| Formula | Space group | Case | Functional | Result |
|---|---|---|---|---|
| LuCoIrGe2 | I-4m2, No. 119 | under biaxial strain of +1.5% in the (001) plane | DFT-LDA | density of states within about 0.2 eV of the Fermi energy 0.590 states/eV per atom |
| SrCu2In5 | C2/m, No. 12 | - | HSE03 | density of states within about 0.2 eV of the Fermi energy 0.284 states/eV per atom |
| Cd3Cu | Pmm2 | on the lattice of Ag3Cu | hybrid DFT (HSE06) | density of states within about 0.2 eV of the Fermi energy 0.209 states/eV per atom |
| ZrNiAs | P63/mmc, No. 194 | - | MS-PBEl | density of states within about 0.2 eV of the Fermi energy 0.600 states/eV per atom |
| Hf2GeN | P63/mmc, No. 194 | - | WC | density of states within about 0.2 eV of the Fermi energy 0.361 states/eV per atom |
| HfTiZnIn | P4mm, No. 99 | - | hybrid DFT (HSE06) | density of states within about 0.2 eV of the Fermi energy 0.794 states/eV per atom; ⟨vF⟩ 3.095 10⁵ m/s |
| Ni3Sn | I4/mmm, No. 139 | (110) in-plane biaxial strain of -3%, no out-of-plane cell relaxation | rev-vdW-DF2 | density of states within about 0.2 eV of the Fermi energy 0.563 states/eV per atom; ⟨vF⟩ 4.501 10⁵ m/s |
| NbNiSi | P63mc, No. 186 | - | hybrid DFT (HSE06) | density of states within about 0.2 eV of the Fermi energy 0.283 states/eV per atom; Hill shear modulus 100.5 GPa; isotropic Young's modulus in the Voigt–Reuss–Hill (VRH) scheme 257.1 GPa; C11 335.9 GPa; C12 125.7 GPa; C13 131.3 GPa |
| NbTiC2 | Pmmn | on the lattice of ZrTiC2 | WC | density of states within about 0.2 eV of the Fermi energy 0.355 states/eV per atom |
| Pt2PdSi | Fmmm, No. 69 | constrained to the Pt2PdAl lattice | DFT (PBEsol) | density of states within about 0.2 eV of the Fermi energy 0.250 states/eV per atom |
| CuSn2Sb | R-3m, No. 166 | - | WC | density of states within about 0.2 eV of the Fermi energy 0.480 states/eV per atom; ⟨vF⟩ 9.373 10⁵ m/s |
| Nb2TaMo3 | P2/m, No. 10 | - | MS-PBEl | density of states within about 0.2 eV of the Fermi energy 0.648 states/eV per atom |
| BaCuPF | P4/nmm | - | hybrid DFT (HSE06) | density of states within about 0.2 eV of the Fermi energy 0.292 states/eV per atom; Hill shear modulus 34.71 GPa; isotropic Young's modulus in the Voigt–Reuss–Hill (VRH) scheme 88.03 GPa; C11 125.7 GPa; C12 21.08 GPa; C13 46.20 GPa |
| Ta3Mn | P4/mmm | - | hybrid DFT (HSE06) | density of states within about 0.2 eV of the Fermi energy 0.770 states/eV per atom; ⟨vF⟩ 5.719 10⁵ m/s |
| TiNbSi4 | F222, No. 22 | - | DFT-LDA | density of states within about 0.2 eV of the Fermi energy 0.256 states/eV per atom |
| TiZrTaSe6 | P3m1, No. 156 | - | SCAN | density of states within about 0.2 eV of the Fermi energy 0.363 states/eV per atom |
| iridium monoboride (IrB) | I41md, No. 109 | - | DFT (r2SCAN) | density of states within about 0.2 eV of the Fermi energy 0.361 states/eV per atom; ⟨vF⟩ 3.640 10⁵ m/s; Drude ħω_p (rms average over x, y and z) 3.846 eV; intraband plasma energy for polarisation parallel to the c axis 4.811 eV; direction-averaged ρλ 15.90 10⁻¹⁶ Ω m²; (ρλ)_ab 19.43 10⁻¹⁶ Ω m² |
| copper monoxide (CuO) | P42/mmc, No. 131 | under biaxial strain of +1.5% in the (100) plane | DFT (r2SCAN) | density of states within about 0.2 eV of the Fermi energy 0.563 states/eV per atom; ⟨vF⟩ 2.895 10⁵ m/s; strain energy 4.904 meV/atom; average in-plane normal stress (+ tensile, − compressive) 4.785 GPa |
| Ti2S3 | R-3m | - | optB86b-vdW | density of states within about 0.2 eV of the Fermi energy 0.485 states/eV per atom |
| LuNiGa | P-6m2, No. 187 | constrained to the LaNiGa lattice | DFT (PBEsol) | density of states within about 0.2 eV of the Fermi energy 0.786 states/eV per atom; ⟨vF⟩ 5.075 10⁵ m/s; maximum site-projected spin moment 0.000 μ_B |
| TiNiCuAl | F-43m, No. 216 | - | hybrid DFT (HSE06) | density of states within about 0.2 eV of the Fermi energy 0.301 states/eV per atom; ⟨vF⟩ 4.687 10⁵ m/s |
| BaYNi2Si2 | P4mm, No. 99 | - | DFT (PBEsol) | density of states within about 0.2 eV of the Fermi energy 0.624 states/eV per atom; Hill shear modulus 29.61 GPa; isotropic Young's modulus in the Voigt–Reuss–Hill (VRH) scheme 72.94 GPa; C11 137.7 GPa; C12 27.21 GPa; C13 30.88 GPa |
| AuSn2Sb | R-3m, No. 166 | under biaxial strain of +2% in the (0001) plane | hybrid DFT (HSE06) | density of states within about 0.2 eV of the Fermi energy 0.391 states/eV per atom; ⟨vF⟩ 10.70 10⁵ m/s; strain energy 3.707 meV/atom; average in-plane normal stress (+ tensile, − compressive) 0.768 GPa |
| FeRhCoSi | F-43m, No. 216 | +1% uniaxial deformation along [001] | r2SCAN+rVV10 | density of states within about 0.2 eV of the Fermi energy 0.632 states/eV per atom; ⟨vF⟩ 3.639 10⁵ m/s; near-EF spin polarization -51.02 %; maximum site-projected spin moment 3.255 μ_B; strain energy 0.390 meV/atom; σ (uniaxial, tension positive) 1.184 GPa |